Calculated properties

HSE06 gives the complex formed by a substitutional B impurity at the Mg site and a substitutional Sc impurity at the Mg site in MgO (charge +1, spin 1/2, about Cs symmetry, nucleus: Sc with 6 O at 2.04 to 2.19 Å, part of the defect, 3.45 Å from the atom with the most spin) (remark: transition-metal guests' couplings missed their lab check) a Fermi contact hyperfine coupling of ⁴⁵Sc of -1.19 MHz and an anisotropic hyperfine constant b of ⁴⁵Sc (A∥ = a + 2b) of 0.46 MHz.
HSE06 predicts that a substitutional Fe impurity at the Zn site in ordered ZnSe0.25S0.75 [#215] (chemically ordered alloy) (remark: this method missed its lab check) has a max. stable charge state q of 1 e and a lowest stable charge state of 0.00 e.
r²SCAN+rVV10 on r²SCAN geometries gives one impact of a neutral 35 eV Ar atom on bare Cu(111) (incident along the normal, aimed at a point 0.1 Å from the middle of the widest gap between the top atoms, on a line that passes 1.36 Å from Cu at the top and 1.47 Å from Cu at the top, slab at 0 K, at the moment of the greatest force on the projectile) (remark: not checked against measurements; one trajectory, not a mean) a system potential energy measured from that of the unperturbed target and the free projectile of 16.40 eV.
LAK on r²SCAN geometries gives an In atom (bonded to 5 O; 3.06 Å from the defect) at an O vacancy with one H 2.6 Å away (charge -1; as H on metal; the missing O was bonded to 4 In; the metals nearest to the vacant site are In at 1.8 Å, In at 2.1 Å, In at 2.3 Å, In at 3.0 Å and In at 3.9 Å) in amorphous In2O3 (remark: such values missed their lab check, which had only other elements; a learned potential made the glass; it may ionize in a larger cell; metals trap two of the electrons, and in HSE06 such forms are almost never as stable as charge +1; the sign means little, as η is near 1) a ¹¹⁵In C_Q of -171 MHz.
HSE06 ΔSCF on r²SCAN+rVV10 geometries gives a C atom (in C4H12NSi; bonded to 3 H and N; one of 2 alike) of reacted SiMe3(NMe2) (split into C4H12NSi (on C) and CH3 (on C)) on clean diamond C(100)(2×1), symmetric-dimer reconstruction (0.99 nm⁻² coverage) (remark: its lab check passed, but had no case like this; other products may be lower) a binding energy Eb of the carbon 1s level with respect to the vacuum level of the surface without adsorbates (calibrated to one measured line) of 290.96 eV and a C 1s chemical shift referenced to the substrate's own C 1s line of -0.04 eV.
r²SCAN+rVV10 gives the etch step ClF3(g) → ClF2 (on 1 O) + F (on 1 Sn) (ClF3 breaking its Cl-F bond) on bare rutile SnO2(110) slab (in-plane cell area of 1.29 nm²) (remark: not checked against measurements; no saddle was found; sensitive to the slab's thickness; the barrier from the intact adsorbed state is unknown) a ΔE‡ relative to the initial state of the path of 0.00 eV.
r²SCAN molecular dynamics gives one impact of a neutral 50 eV Ar atom on reconstructed adsorbate-free β-Si3N4(0001) (target at 0 K, bombarded at normal incidence, line of incidence 1.78 Å from N (0.8 Å below the surface) and 0.46 Å from Si (1.9 Å below), depth zero at the highest host atom, negative on the vacuum side) (remark: one trajectory, not a mean) an E_kin of the projectile at 26.7 fs of 5.66 eV, an E_kin of the projectile at 40.5 fs of 3.70 eV, an E_kin of the projectile at 87.9 fs of 1.78 eV, an E_kin of the projectile at 126 fs of 2.80 eV, an E_kin of the projectile at 142.7 fs of 2.90 eV and an E_kin of the projectile at 176.4 fs of 2.85 eV.
HSE06 gives Al on Ga's site with added F near the interface of amorphous HfO2 on amorphous InGaZnO4 (1.0 Å into the amorphous InGaZnO4 from interface 1) (remark: one site in one model; the passivant doesn't stay bonded at the defect) an integrated spin density in charge state +1 of 0.00 μB.
HSE06 predicts that a substitutional Hg impurity at the Al site in AlN (charge +1, spin 1, about Cs symmetry, nucleus: Hg with 4 N at 2.11 to 2.26 Å, part of the defect, 2.26 Å from the atom with the most spin) (remark: the isotropic part lacks core polarization) has an isotropic ¹⁹⁹Hg hyperfine coupling a of -1516 MHz and an anisotropic ¹⁹⁹Hg hyperfine constant b (A∥ = a + 2b) of -46.1 MHz.
r²SCAN+rVV10 gives the band of the Hf-N stretch of NH bonded to C and Hf (mixed with the skeletal bend at C bonded to two C and N; skeletal bend at Hf bonded to N and six O; the lower in wavenumber of 2 such; one mode per cell) at the reacting site after the step OH* + aniline → NHPh* + H2O on hydroxylated monoclinic HfO2(-111), with 2.3 terminal OH and 2.3 bridging OH per nm² (1.3 nm² cell) (remark: the product may have lower forms; less sure, as it couples to atoms that were held) a relative contribution of the named vibration to the band of 28 %.
r2SCAN predicts that an O atom (bonded to 2 In and 2 Zn; 3.12 Å from the defect) at interstitial H (charge +1; as a hydroxyl; nearest metals Zn at 2.2 Å, Zn at 2.5 Å, In at 2.7 Å, In at 2.8 Å and Zn at 2.8 Å) in In-Zn-O in the amorphous phase (In:Zn at. ratio 1:3) (remark: not checked against measurements; a learned potential made the glass; without the cell's charged background, about 0.2 eV higher per unit of positive charge; with the core hole its sign may differ) has an initial-state oxygen 1s core-electron binding energy minus its mean value in the film without defects of 0.35 eV and an initial-state oxygen 1s core-electron binding energy minus that of the same atom without the defect of 0.12 eV.
HSE06 gives the complex formed by a substitutional Zn impurity at the Ga site and an interstitial Li atom in β-Ga2O3 (charge +2, spin 1, on the Ga site with 4 O at a mean 1.84 Å, about Cs symmetry, nucleus: Zn with 4 O at 1.80 to 2.08 Å, 1 Ga at 2.50 Å and 1 Li at 2.50 Å, part of the defect, 2.99 Å from the atom with the most spin) a quadrupole coupling constant of ⁶⁷Zn of -49.3 MHz, a ηQ of 0.26 and a Voronoi atomic spin population ρ of -0.002 electrons.
r2SCAN predicts that rutile GeO2 (P42/mnm) with Zr at 6.25% of the Ge positions and a dopant density of 2.2 × 10²¹ /cm³ (neutral dopants in a periodic supercell, undoped r2SCAN lattice parameters, without SOC) (remark: not checked against measurements) has a number of free carriers each dopant contributes to the host bands of 0.00.
rev-vdW-DF2 predicts that the reaction Rh(MeCp)* → Rh* + (MeCp)* on Rh(100) (remark: this method missed its lab check; a ligand is bound by another atom than usual; an adsorbate's ring lies on the surface, and has nearly left its metal) has an ETS − EIS, with the adsorbed reactant as initial state of 0.19 eV.
r²SCAN+rVV10 predicts that an O vacancy near the Al2O3/cation-terminated In0.5Ga0.5As(001) interface (2.0 Å into the amorphous Al2O3 from interface 1, the upper cation-terminated (001) face of In0.5Ga0.5As against Al2O3, total charge 0, reaction: the O vacancy + H2 → 2 H on its cations) (remark: one path at one site in one model; not checked against measurements) has a forward energy barrier of 0.69 eV, an activation energy of the reverse reaction of 1.77 eV and an energy difference between final and initial states, E_f − Ei of -1.08 eV.
ωB97X-D3(BJ) gives the gas-phase addition MoO2Br2 + SiCl(CH3)3 → MoO(Si(CH3)3(O))Br2Cl a d(Si–Cl) of the broken bond in the product of 4.89 Å, a Mayer bond order (MBO) of the cleaved Si–Cl bond in the product of 0.00, a new Mo–Cl bond length in the product of 2.29 Å, a Mo-Cl Mayer BO (bond formed, product) of 1.07, a new Si–O bond length in the product of 1.72 Å and a Si-O Mayer BO (bond formed, product) of 0.81.